Computed values

PaHS₂ (space group R3m) by r²SCAN+SOC -> spin splitting of the valence band 4 meV, spin-splitting energy ΔE (CB) 120 meV